DFT results

Ni<sub>7</sub>B<sub>3</sub> (space group P6<sub>3</sub>mc), (0001) face, terminated by 3 B over 3 Ni and, on the other side, terminated by 4 Ni over 3 Ni; r²SCAN; average surface formation energy: 2.48 J/m^2; isotropic part of the mean tensile surface stress: 1.3 N/m
NaCl-type SrTe, Sr<sub>i</sub>, defect formation energy minimized over growth conditions; r2SCAN+rVV10 with HSE06 band edges (remark: further charges may be stable); formation energy at the VBM for charge state +2: -0.67 eV; formation energy at the VBM for charge state +1: 1.60 eV; formation energy at the VBM for charge state 0: 4.00 eV
ordered Sr<sub>0.5</sub>Ca<sub>0.5</sub>P (space group P-62m), Ge<sub>P</sub>, 2e site (0, 0, 0.19); HSE06; ε(+1/0) − E<sub>v</sub>: 0.10 eV; E<sub>c</sub> − ε(+1/0): 1.03 eV; ε(0/−1) − E<sub>v</sub>: 0.56 eV; E<sub>c</sub> − ε(0/−1): 0.58 eV
RbYS2 (space group R-3m), interstitial H; r2SCAN+rVV10 with HSE06 band edges; ε(+1/−1) − E<sub>v</sub>: 2.10 eV; E<sub>c</sub> − ε(+1/−1): 1.16 eV